Calculated properties

| crystal | space group | functional | result |
|---|---|---|---|
| Hf₃Ti₂Cu₃ | Immm, #71 | r2SCAN meta-GGA | occupation n_5d per Hf atom 3.2; DOS-weighted average of E − EF over occupied Hf 5d states -2.07 eV; occupation n_3d per Ti atom 2.9; DOS-weighted average of E − EF over occupied Ti 3d states -1.34 eV; occupation n_3d per Cu atom 9.6; DOS-weighted average of E − EF over occupied Cu 3d states -3.57 eV |
| AuGaSn₂ | R3m, #160 | r2SCAN meta-GGA | occupation n_5s per Sn atom 1.5; DOS-weighted average of E − EF over occupied Sn 5s states -6.95 eV; occupation n_5p per Sn atom 2.5; DOS-weighted average of E − EF over occupied Sn 5p states -3.43 eV |
| K2PdHgH6 | Fm-3m | r2SCAN meta-GGA | occupation n_3p per K atom 6.0; occupied K 3p band center relative to the valence band maximum -14.23 eV; occupation n_4d per Pd atom 9.0; occupied Pd 4d band center relative to the valence band maximum -4.18 eV; occupation n_5d per Hg atom 10; occupied Hg 5d band center relative to the valence band maximum -6.60 eV |
| Lu₃SbO₇ | P1̄, #2 | r2SCAN meta-GGA | occupation n_5d per Lu atom 1.2; occupied Lu 5d band center relative to the valence band maximum -2.80 eV; occupation n_4f per Lu atom 14; occupied Lu 4f band center relative to the valence band maximum -1.86 eV; occupation n_5s per Sb atom 0.7; occupied Sb 5s band center relative to the valence band maximum -8.17 eV |
| ScTi5In2 | Amm2 | r2SCAN meta-GGA | occupation n_3d per Sc atom 1.9; DOS-weighted average of E − EF over occupied Sc 3d states -1.62 eV; occupation n_3d per Ti atom 2.9; DOS-weighted average of E − EF over occupied Ti 3d states -1.46 eV; occupation n_5s per In atom 1.2; DOS-weighted average of E − EF over occupied In 5s states -6.29 eV |
| RhPd2Pt5 | Fmmm | r2SCAN meta-GGA | occupation n_4d per Rh atom 8.1; DOS-weighted average of E − EF over occupied Rh 4d states -2.73 eV; occupation n_4d per Pd atom 9.2; DOS-weighted average of E − EF over occupied Pd 4d states -2.89 eV; occupation n_5d per Pt atom 8.9; DOS-weighted average of E − EF over occupied Pt 5d states -3.38 eV |
| CsCmTe₄ | P4/nbm, #125 | r²SCAN+rVV10 | occupation n_5p per Cs atom 6.0; occupied Cs 5p band center relative to the valence band maximum -9.21 eV; Cm 6d orbital occupancy per atom 2.1; Cm 5f orbital occupancy per atom 7.1; centroid of the occupied Cm 5f PDOS (VBM set to zero) -3.78 eV; occupation n_5s per Te atom 1.8 |
| LaIn5 | Immm | r2SCAN meta-GGA | occupation n_5d per La atom 2.4; DOS-weighted average of E − EF over occupied La 5d states -2.29 eV; occupation n_4f per La atom 0.2; DOS-weighted average of E − EF over occupied La 4f states -1.24 eV; occupation n_5s per In atom 1.2; DOS-weighted average of E − EF over occupied In 5s states -5.19 eV |
| PbFeNpO₆ | P3̄1c, #163 | r²SCAN+U | occupation n_6d per Np atom 1.7; occupied Np 6d band center relative to the valence band maximum -4.17 eV; occupation n_5f per Np atom 3.5; occupied Np 5f band center relative to the valence band maximum -2.61 eV; occupation n_2p per O atom 4.7; occupied O 2p band center relative to the valence band maximum -2.90 eV |
| MgTiCu₄In₂ | P4/mmm, #123 | r2SCAN meta-GGA | occupation n_3d per Ti atom 3.0; DOS-weighted average of E − EF over occupied Ti 3d states -1.74 eV; occupation n_3d per Cu atom 9.7; DOS-weighted average of E − EF over occupied Cu 3d states -3.51 eV; occupation n_5s per In atom 1.3; DOS-weighted average of E − EF over occupied In 5s states -6.66 eV |
| C₁₅H₁₁ClO₂ | P2₁, #4 | r²SCAN+rVV10 | occupation n_3p per Cl atom 5.1; occupied Cl 3p band center relative to the valence band maximum -2.87 eV |
| CsKTl2Cl4 | P2/m | r²SCAN+rVV10 | occupation n_6p per Tl atom 0.7; occupation n_3p per Cl atom 5.6; occupied Cl 3p band center relative to the valence band maximum -1.71 eV |
| Cs₃O(NO₂) | I4cm, #108 | r2SCAN meta-GGA | occupation n_5p per Cs atom 5.9; occupied Cs 5p band center relative to the valence band maximum -9.29 eV; occupation n_2p per N atom 2.5; occupied N 2p band center relative to the valence band maximum -8.75 eV; occupation n_2p per O atom 4.6; occupied O 2p band center relative to the valence band maximum -3.90 eV |
| C₂₀H₁₅BrN₂OS | P1̄, #2 | r²SCAN+rVV10 | occupation n_2p per N atom 3.5; occupied N 2p band center relative to the valence band maximum -6.20 eV; occupation n_3p per S atom 4.3; occupied S 3p band center relative to the valence band maximum -1.31 eV; occupation n_4p per Br atom 5.0; occupied Br 4p band center relative to the valence band maximum -2.52 eV |
| K3Cu2PdBr9 | P-3m1 | r²SCAN+U+rVV10 | occupation n_3p per K atom 6.0; DOS-weighted average of E − EF over occupied K 3p states -12.93 eV; occupation n_3d per Cu atom 9.7; DOS-weighted average of E − EF over occupied Cu 3d states -2.76 eV; occupation n_4d per Pd atom 8.7; DOS-weighted average of E − EF over occupied Pd 4d states -3.12 eV |
| Sc8CuIn3 | P63mc | r2SCAN meta-GGA | occupation n_5p per In atom 2.9; DOS-weighted average of E − EF over occupied In 5p states -2.01 eV |
| FrHS2O6F2 | C2/c | r2SCAN meta-GGA | occupation n_2p per F atom 5.4; occupied F 2p band center relative to the valence band maximum -4.62 eV |
| CsKFe₂I₈ | C2/m, #12 | r²SCAN+U+rVV10 | occupation n_5p per I atom 5.5; occupied I 5p band center relative to the valence band maximum -1.33 eV |
| YTiP | P4/nmm | r2SCAN meta-GGA | occupation n_4d per Y atom 2.2; DOS-weighted average of E − EF over occupied Y 4d states -2.33 eV; occupation n_3d per Ti atom 3.0; DOS-weighted average of E − EF over occupied Ti 3d states -1.46 eV; occupation n_3p per P atom 3.9; DOS-weighted average of E − EF over occupied P 3p states -3.87 eV |
| Pd₂CuGa₈ | C2/m, #12 | r2SCAN meta-GGA | occupation n_4d per Pd atom 9.2; DOS-weighted average of E − EF over occupied Pd 4d states -4.16 eV; occupation n_3d per Cu atom 9.7; DOS-weighted average of E − EF over occupied Cu 3d states -3.79 eV; occupation n_4s per Ga atom 1.1; DOS-weighted average of E − EF over occupied Ga 4s states -6.59 eV |
| Mg₃PoSe₂ | Cc, #9 | r²SCAN+rVV10 | occupation n_6p per Po atom 5.3; occupied Po 6p band center relative to the valence band maximum -1.13 eV; occupation n_4p per Se atom 5.4; occupied Se 4p band center relative to the valence band maximum -2.23 eV |
| SrAg₂MnBr₈ | P2/m, #10 | r²SCAN+U+rVV10 | occupation n_4d per Ag atom 9.7; DOS-weighted average of E − EF over occupied Ag 4d states -3.10 eV; occupation n_3d per Mn atom 5.2; DOS-weighted average of E − EF over occupied Mn 3d states -3.77 eV; occupation n_4p per Br atom 5.5; DOS-weighted average of E − EF over occupied Br 4p states -2.20 eV |
| Mg4Pd2PtAu | R-3m | r2SCAN meta-GGA | occupation n_4d per Pd atom 9.7; DOS-weighted average of E − EF over occupied Pd 4d states -3.06 eV; occupation n_5d per Pt atom 9.5; DOS-weighted average of E − EF over occupied Pt 5d states -3.25 eV; occupation n_5d per Au atom 9.8; DOS-weighted average of E − EF over occupied Au 5d states -5.28 eV |
| TlNp₆O₁₈ | P1, #1 | r²SCAN+U | occupation n_5f per Np atom 3.6; occupied Np 5f band center relative to the valence band maximum -1.85 eV; occupation n_2p per O atom 4.4; occupied O 2p band center relative to the valence band maximum -2.80 eV |
| La₂FeAgN | P4/mmm, #123 | r2SCAN meta-GGA | occupation n_4d per Ag atom 9.7; DOS-weighted average of E − EF over occupied Ag 4d states -5.24 eV; occupation n_2p per N atom 4.1; DOS-weighted average of E − EF over occupied N 2p states -4.25 eV |
| FeC6O4Cl2·3H2O | C2/c | r²SCAN+U+rVV10 | occupation n_3d per Fe atom 6.1; occupied Fe 3d band center relative to the valence band maximum -3.49 eV; occupation n_1s per H atom 0.4; occupied H 1s band center relative to the valence band maximum -8.87 eV; occupation n_2p per C atom 2.2; occupied C 2p band center relative to the valence band maximum -6.57 eV |
| HfTaIr | Pmmn, #59 | r2SCAN meta-GGA | occupation n_5d per Hf atom 3.0; DOS-weighted average of E − EF over occupied Hf 5d states -2.58 eV; occupation n_5d per Ta atom 4.0; DOS-weighted average of E − EF over occupied Ta 5d states -2.38 eV; occupation n_5d per Ir atom 7.9; DOS-weighted average of E − EF over occupied Ir 5d states -3.45 eV |
| CaZn2GaSi | I-4m2 | r2SCAN meta-GGA | occupation n_3p per Si atom 3.4; DOS-weighted average of E − EF over occupied Si 3p states -3.40 eV |
| Li2VO2F | C2/m | r²SCAN+U | occupation n_3d per V atom 3.2; occupied V 3d band center relative to the valence band maximum -2.61 eV; occupation n_2p per O atom 5.1; occupied O 2p band center relative to the valence band maximum -4.47 eV; occupation n_2p per F atom 5.8; occupied F 2p band center relative to the valence band maximum -5.62 eV |
| Ba₄YPu₃O₁₂ | P1̄, #2 | r²SCAN+U | occupation n_5f per Pu atom 4.8; occupied Pu 5f band center relative to the valence band maximum -1.58 eV; occupation n_2p per O atom 4.9; occupied O 2p band center relative to the valence band maximum -2.79 eV |
| Mg₂Pd₃Ag | Cmmm, #65 | r2SCAN meta-GGA | occupation n_4d per Pd atom 9.6; DOS-weighted average of E − EF over occupied Pd 4d states -2.71 eV; occupation n_4d per Ag atom 9.8; DOS-weighted average of E − EF over occupied Ag 4d states -4.67 eV |
| C4H12CoN2O6S2 | P21/c | r²SCAN+rVV10 | occupation n_2p per C atom 2.9; occupied C 2p band center relative to the valence band maximum -5.94 eV; occupation n_2p per O atom 4.9; occupied O 2p band center relative to the valence band maximum -4.44 eV; occupation n_3p per S atom 1.3; occupied S 3p band center relative to the valence band maximum -7.61 eV |